DFT results

Compound & Space group & Case & Functional & Density of states N(E) averaged over approximately E$_{F}$ ± 0.2 eV [states/eV per atom] \\
\hline
Al$_{3}$Rh (111) surface & Pm-3m, #221 & d$_{slab}$ = 13.3 Å & DFT-LDA & 0.290 \\
ZnPd & - & slab cut parallel to the (101) plane, approx. thickness 9 Å, Mg instead of the outermost Zn & DFT (PBE) & 0.323 \\
Ir (111) surface & - & d$_{slab}$ = 4.5 Å & DFT (PBE) & 1.510 \\
zeta-Nb$_{4}$C$_{3}$ (11-20) surface & - & d$_{slab}$ = 6.2 Å & r2SCAN meta-GGA & 0.558 \\